Computed values

## Ga7Cu5Sc (space group C2, No. 5)
DFT (PBEsol) results
mean density of states in a window of roughly ±0.4 eV centred on EF: 0.268 states/eV per atom